We ran HSE06 on r2SCAN geometries on a metal with a share of the trapped electrons at an O vacancy holding one H (charge -1; with two electrons trapped on metals) in amorphous In-Zn oxide (In:Zn = 1:2) (remark: such values missed their lab check, which had only other elements; a learned potential made the glass; most sites may ionize in a larger cell; most sites are probably less stable than at charge +1) and found that its mean abs(C_Q) of ¹¹⁵In over 7 sites where the atom is In is 271 MHz, its min abs(C_Q) for ¹¹⁵In over 7 sites where that atom is In is 226 MHz, its max. absolute ¹¹⁵In QCC (C_Q, 7 In sites) is 298 MHz and its site-to-site variation in the absolute ¹¹⁵In quadrupole coupling constant C_Q (1σ, 7 indium sites) is 25 MHz.

We ran ωB97M-V/C-PCM//B3LYP-D4 on the aqueous cleavage of the Ti-N bond of Ti(OOH)(OH)2-NHTi(OH)3 (a cluster model of titanium nitride in peroxide) by F⁻ (3 additional explicit H₂O, etchant at 1 mol L⁻¹, path starting with binding of the new group at the metal center) (remark: this method missed its lab check; includes the metal's uptake of water; the metal may hold too few waters; forms with a further bridge, which can be much lower, were left out) and found that its Gibbs free energy of the reactant complex relative to the separated reactants at 25 °C is 10.4 kJ/mol, its ΔG of TS1 for Ti-F bond formation at 25 °C with respect to the separate reactants is 25.9 kJ/mol, its G(intermediate) − G(separated reactants) at 25 °C (bond intact, new non-aqua ligand on the metal) is -29.2 kJ/mol, its ΔG of TS2 vs. separated reactants (Ti–N cleavage, 25 °C) is -8.7 kJ/mol and its Gibbs free energy change from the separated reactants to the product complex at 25 °C is -68.8 kJ/mol.

We ran PBEsol on r2SCAN geometries on an extra Ru atom in borosilicate glass with four B to 15 Si (charge +1, Fermi level at mid-gap, mean over cells' lowest sites) (remark: not checked against measurements; the glass is a bond-switching model) and found that its heat of solution relative to bulk Ru is 6.21 eV and its formation energy with μ_Ru set to the energy of an isolated Ru atom is -1.56 eV.

We ran r2SCAN+rVV10 on polar orthorhombic (space group No. 29) HfO2 co-substituted with La (3.12% of cation sites) and Al (3.12% of cation sites) plus compensating O-site vacancies (1.56% of O sites) (fully relaxed, one Hf30LaAlO63 special quasirandom structure (SQS), single-domain, x_1 along the long axis and x_3 along P, with P referenced to fluorite) (remark: not checked against measurements) and found that its d33 is -3.0 pm/V, its d31 is -2.0 pm/V, its d32 is -2.6 pm/V, its d15 is -2.4 pm/V, its d24 is 5.1 pm/V and its clamped-film piezoelectric coefficient d33,f along c is -4.40 pm/V.

When the reaction SiH4(g) → SiH3* + H* (dissociative adsorption) at neighbouring atoms of two dimers in one row (bare Si and bare Si) on Si(001)-(2×1):H surface, apart from the reacting sites (2.36 nm² surface cell) is calculated with r2SCAN+rVV10, the change in zero-point energy on adsorption, before reaction is 0.02 eV and the zero-point energy correction to the reaction energy from the separated reactants to the product is 0.05 eV.

We ran HSE on H_i-H_i in baddeleyite-type HfO2 (total magnetization (μB): 1 for q = -1, 0 for q = -2, metastable minimum for q = -1) (remark: one charge is never the lowest (negative U); it has rearranged away from the named sites; the pair isn't bound at some charges; such energies were too low in their lab check) and found that its vertical emission energy for radiative electron capture at charge state -1 is 0.90 eV and its E_opt (vertical), electron photoionization to the conduction band from charge -2 is 4.45 eV.

We ran HSE06-D3(BJ)//r2SCAN+rVV10 on the etch step (*C)3SiH + F2(g) → (*C)2SiHF + *CF (F2 breaking the Si-C back bond) on H-covered 4H-SiC(0001) with one adatom bound to each topmost Si (0.98 nm² surface cell) (remark: on the hexagonally stacked one of this polytype's two terraces) and found that its calculated electronic band gap of the thin slab prior to the step, with surface states included is 3.44 eV, its E_HOMO − E_vac of the slab before reaction is -6.51 eV and its energy of the lowest unoccupied state of the initial slab, referenced to vacuum is -3.07 eV.

When a Si_Hf center in tetragonal HfSiO4 (I4_1/amd, #141) (charge +1, spin 1/2, about C1 symmetry, nucleus: O with 1 Si at 1.63 Å and 2 Hf at 2.13 to 2.23 Å, 2.67 Å from the atom with the most spin) is calculated with r2SCAN on HSE06 geometries (remark: a lower, rearranged state exists; in a test radical the isotropic part was over 25% off the all-electron value), the isotropic hyperfine parameter a for ¹⁷O is -7.05 MHz and the ¹⁷O axial hyperfine parameter b with A∥ = a + 2b is -8.26 MHz.